Calculated properties

- Ca$_{2}$SbI (space group R$\bar{3}$m): HSE06 theoretical smallest direct gap 2.19 eV